DFT results

antimony(III) selenide (Sb$_2$Se$_3$) (No. 12) by r2SCAN+rVV10 -> highest lattice vibrational frequency 213 cm⁻¹, highest Γ-point LO phonon wavenumber 211 cm⁻¹, average phonon frequency ⟨ω⟩ 112 cm⁻¹, Debye temperature from the mean lattice vibrational frequency 215 K, widest phononic band gap 0 cm⁻¹, zero-point energy 20.9 meV/atom [measured: Sb2Se3 (phase not stated): Debye temperature = 240 K (80 K)]
BiGdO$_6$Sr$_2$ (No. 14) by r2SCAN meta-GGA -> highest lattice vibrational frequency 649 cm⁻¹, average phonon frequency ⟨ω⟩ 274 cm⁻¹, Debye temperature from the mean lattice vibrational frequency 525 K, widest phononic band gap 67 cm⁻¹, zero-point energy 50.9 meV/atom, constant-volume specific heat capacity at 298 K 0.329 kJ/(kg K)
Ni2WSe4 (I-42m) by r2SCAN+rVV10 -> highest lattice vibrational frequency 306 cm⁻¹, average phonon frequency ⟨ω⟩ 164 cm⁻¹, Debye temperature from the mean lattice vibrational frequency 314 K, widest phononic band gap 19 cm⁻¹, zero-point energy 30.4 meV/atom, constant-volume specific heat capacity at 298 K 0.265 kJ/(kg K)
BaSSe$_2$ (No. 113) by r2SCAN+rVV10 -> highest lattice vibrational frequency 366 cm⁻¹, highest Γ-point LO phonon wavenumber 365 cm⁻¹, average phonon frequency ⟨ω⟩ 141 cm⁻¹, Debye temperature from the mean lattice vibrational frequency 270 K, widest phononic band gap 177 cm⁻¹, zero-point energy 26.2 meV/atom
FO$_7$RuTa$_2$ (No. 65) by r2SCAN meta-GGA -> highest lattice vibrational frequency 1000 cm⁻¹, average phonon frequency ⟨ω⟩ 378 cm⁻¹, Debye temperature from the mean lattice vibrational frequency 725 K, widest phononic band gap 0 cm⁻¹, zero-point energy 70.3 meV/atom, constant-volume specific heat capacity at 298 K 0.345 kJ/(kg K)
MgGaAlTe3Se (P1) by r2SCAN+rVV10 -> highest lattice vibrational frequency 357 cm⁻¹, highest Γ-point LO phonon wavenumber 356 cm⁻¹, average phonon frequency ⟨ω⟩ 161 cm⁻¹, Debye temperature from the mean lattice vibrational frequency 310 K, widest phononic band gap 42 cm⁻¹, zero-point energy 30.0 meV/atom
F$_5$MoSr (No. 15) by r2SCAN+U -> highest lattice vibrational frequency 612 cm⁻¹, highest Γ-point LO phonon wavenumber 612 cm⁻¹, average phonon frequency ⟨ω⟩ 243 cm⁻¹, Debye temperature from the mean lattice vibrational frequency 467 K, widest phononic band gap 74 cm⁻¹, zero-point energy 45.3 meV/atom
olivine-type lithium iron(II) arsenate by r2SCAN+U -> highest lattice vibrational frequency 892 cm⁻¹, highest Γ-point LO phonon wavenumber 892 cm⁻¹, average phonon frequency ⟨ω⟩ 377 cm⁻¹, Debye temperature from the mean lattice vibrational frequency 724 K, widest phononic band gap 203 cm⁻¹, zero-point energy 70.2 meV/atom
C$_{14}$H$_{16}$N$_{14}$Zn (No. 12) by r2SCAN+rVV10 -> highest lattice vibrational frequency 3273 cm⁻¹, average phonon frequency ⟨ω⟩ 1088 cm⁻¹, Debye temperature from the mean lattice vibrational frequency 2087 K, widest phononic band gap 891 cm⁻¹, zero-point energy 202.4 meV/atom, constant-volume specific heat capacity at 298 K 0.962 kJ/(kg K)
AlGa$_2$N$_3$ (No. 44) by r2SCAN meta-GGA -> highest lattice vibrational frequency 815 cm⁻¹, highest Γ-point LO phonon wavenumber 815 cm⁻¹, average phonon frequency ⟨ω⟩ 458 cm⁻¹, Debye temperature from the mean lattice vibrational frequency 879 K, widest phononic band gap 75 cm⁻¹, zero-point energy 85.2 meV/atom
As$_2$HfMnO$_8$ (No. 119) by r2SCAN+U -> highest lattice vibrational frequency 959 cm⁻¹, highest Γ-point LO phonon wavenumber 930 cm⁻¹, average phonon frequency ⟨ω⟩ 397 cm⁻¹, Debye temperature from the mean lattice vibrational frequency 762 K, widest phononic band gap 230 cm⁻¹, zero-point energy 73.9 meV/atom
O$_{11}$Se$_2$V$_2$ (No. 15) by r2SCAN meta-GGA -> highest lattice vibrational frequency 1100 cm⁻¹, highest Γ-point LO phonon wavenumber 1100 cm⁻¹, average phonon frequency ⟨ω⟩ 426 cm⁻¹, Debye temperature from the mean lattice vibrational frequency 818 K, widest phononic band gap 136 cm⁻¹, zero-point energy 79.3 meV/atom
Na2Ca2(CO3)3 (Amm2) by r2SCAN meta-GGA -> highest lattice vibrational frequency 1598 cm⁻¹, highest Γ-point LO phonon wavenumber 1598 cm⁻¹, average phonon frequency ⟨ω⟩ 521 cm⁻¹, Debye temperature from the mean lattice vibrational frequency 999 K, widest phononic band gap 305 cm⁻¹, zero-point energy 96.8 meV/atom
Al$_4$Co$_5$Si (No. 123) by r2SCAN meta-GGA -> highest lattice vibrational frequency 422 cm⁻¹, average phonon frequency ⟨ω⟩ 279 cm⁻¹, Debye temperature from the mean lattice vibrational frequency 534 K, widest phononic band gap 0 cm⁻¹, zero-point energy 51.8 meV/atom, constant-volume specific heat capacity at 298 K 0.495 kJ/(kg K)
ordered Hf$_{0.25}$Ti$_{0.75}$O$_2$ (No. 2) by r2SCAN meta-GGA -> highest lattice vibrational frequency 841 cm⁻¹, highest Γ-point LO phonon wavenumber 841 cm⁻¹, average phonon frequency ⟨ω⟩ 398 cm⁻¹, Debye temperature from the mean lattice vibrational frequency 763 K, widest phononic band gap 0 cm⁻¹, zero-point energy 73.9 meV/atom
Co3MnO8 (R-3m) by r2SCAN+U+rVV10 -> highest lattice vibrational frequency 706 cm⁻¹, highest Γ-point LO phonon wavenumber 706 cm⁻¹, average phonon frequency ⟨ω⟩ 450 cm⁻¹, Debye temperature from the mean lattice vibrational frequency 863 K, widest phononic band gap 0 cm⁻¹, zero-point energy 83.7 meV/atom
In$_3$S$_4$ (No. 227) by r2SCAN meta-GGA -> highest lattice vibrational frequency 298 cm⁻¹, average phonon frequency ⟨ω⟩ 157 cm⁻¹, Debye temperature from the mean lattice vibrational frequency 302 K, widest phononic band gap 0 cm⁻¹, zero-point energy 29.3 meV/atom, constant-volume specific heat capacity at 298 K 0.349 kJ/(kg K)
CuGaSeTe (No. 160) by r2SCAN+rVV10 (remark: may be too low, without LO-TO splitting) -> highest lattice vibrational frequency 233 cm⁻¹
AlCo$_2$Nb$_2$Sb (No. 122) by r2SCAN meta-GGA -> highest lattice vibrational frequency 360 cm⁻¹, average phonon frequency ⟨ω⟩ 223 cm⁻¹, Debye temperature from the mean lattice vibrational frequency 427 K, widest phononic band gap 0 cm⁻¹, zero-point energy 41.4 meV/atom, constant-volume specific heat capacity at 298 K 0.298 kJ/(kg K)
calcium superoxide (Ca(O$_2$)$_2$) (No. 10) by r2SCAN+rVV10 -> highest lattice vibrational frequency 1583 cm⁻¹, average phonon frequency ⟨ω⟩ 329 cm⁻¹, Debye temperature from the mean lattice vibrational frequency 631 K, widest phononic band gap 683 cm⁻¹, zero-point energy 61.2 meV/atom, constant-volume specific heat capacity at 298 K 0.974 kJ/(kg K)
Bi$_2$ClO$_4$Tm (No. 123) by r2SCAN meta-GGA -> highest lattice vibrational frequency 604 cm⁻¹, average phonon frequency ⟨ω⟩ 262 cm⁻¹, Debye temperature from the mean lattice vibrational frequency 503 K, widest phononic band gap 0 cm⁻¹, zero-point energy 48.8 meV/atom, constant-volume specific heat capacity at 298 K 0.247 kJ/(kg K)
ilmenite-type manganese metastannate by r2SCAN+U -> highest lattice vibrational frequency 635 cm⁻¹, highest Γ-point LO phonon wavenumber 624 cm⁻¹, average phonon frequency ⟨ω⟩ 339 cm⁻¹, Debye temperature from the mean lattice vibrational frequency 651 K, widest phononic band gap 36 cm⁻¹, zero-point energy 63.1 meV/atom
Heusler MnNi$_2$Sn (No. 225) by r2SCAN meta-GGA -> highest lattice vibrational frequency 237 cm⁻¹, average phonon frequency ⟨ω⟩ 156 cm⁻¹, Debye temperature from the mean lattice vibrational frequency 299 K, widest phononic band gap 0 cm⁻¹, zero-point energy 29.0 meV/atom, constant-volume specific heat capacity at 298 K 0.325 kJ/(kg K)
FeAuO4 (I41md) by r2SCAN+U -> highest lattice vibrational frequency 694 cm⁻¹, average phonon frequency ⟨ω⟩ 374 cm⁻¹, Debye temperature from the mean lattice vibrational frequency 718 K, widest phononic band gap 142 cm⁻¹, zero-point energy 69.6 meV/atom, constant-volume specific heat capacity at 298 K 0.353 kJ/(kg K)
beta-vanadia by r2SCAN+rVV10 -> highest lattice vibrational frequency 1123 cm⁻¹, highest Γ-point LO phonon wavenumber 1123 cm⁻¹, average phonon frequency ⟨ω⟩ 425 cm⁻¹, Debye temperature from the mean lattice vibrational frequency 816 K, widest phononic band gap 84 cm⁻¹, zero-point energy 79.1 meV/atom
MoO$_6$Y$_3$ (No. 148) by r2SCAN+U -> highest lattice vibrational frequency 651 cm⁻¹, average phonon frequency ⟨ω⟩ 329 cm⁻¹, Debye temperature from the mean lattice vibrational frequency 631 K, widest phononic band gap 11 cm⁻¹, zero-point energy 61.2 meV/atom, constant-volume specific heat capacity at 298 K 0.434 kJ/(kg K)
Ti(H2PO4)(PO4) (P21/c) by r2SCAN+rVV10 -> highest lattice vibrational frequency 3609 cm⁻¹, highest Γ-point LO phonon wavenumber 3609 cm⁻¹, average phonon frequency ⟨ω⟩ 688 cm⁻¹, Debye temperature from the mean lattice vibrational frequency 1319 K, widest phononic band gap 2139 cm⁻¹, zero-point energy 127.9 meV/atom
alpha-stannous sulfide (No. 62) by r2SCAN+rVV10 -> highest lattice vibrational frequency 285 cm⁻¹, average phonon frequency ⟨ω⟩ 147 cm⁻¹, Debye temperature from the mean lattice vibrational frequency 283 K, widest phononic band gap 41 cm⁻¹, zero-point energy 27.4 meV/atom, constant-volume specific heat capacity at 298 K 0.314 kJ/(kg K) [measured: Debye temperature = 270 K (orthorhombic, 80 K)]
O$_4$TiV$_2$ (No. 227) by r2SCAN+U -> highest lattice vibrational frequency 741 cm⁻¹, highest Γ-point LO phonon wavenumber 730 cm⁻¹, average phonon frequency ⟨ω⟩ 370 cm⁻¹, Debye temperature from the mean lattice vibrational frequency 711 K, widest phononic band gap 159 cm⁻¹, zero-point energy 68.9 meV/atom
AuCa$_4$Mg (No. 216) by r2SCAN meta-GGA -> highest lattice vibrational frequency 215 cm⁻¹, average phonon frequency ⟨ω⟩ 121 cm⁻¹, Debye temperature from the mean lattice vibrational frequency 233 K, widest phononic band gap 15 cm⁻¹, zero-point energy 22.6 meV/atom, constant-volume specific heat capacity at 298 K 0.379 kJ/(kg K)
C$_7$H$_5$Br$_2$O$_2$Re (No. 11) by r2SCAN+rVV10 -> highest lattice vibrational frequency 3263 cm⁻¹, highest Γ-point LO phonon wavenumber 3263 cm⁻¹, average phonon frequency ⟨ω⟩ 899 cm⁻¹, Debye temperature from the mean lattice vibrational frequency 1725 K, widest phononic band gap 1129 cm⁻¹, zero-point energy 167.2 meV/atom
Br$_2$Po$_2$Th (No. 12) by r2SCAN+rVV10 (remark: may be too low, without LO-TO splitting) -> highest lattice vibrational frequency 173 cm⁻¹